Computed values

ordered PdSe₀.₅S₀.₅ (space group P4₂, No. 77) was studied in r2SCAN, where its energy of mixing from PdSe and PdS in the P42/m structure equals 23.43 meV/atom.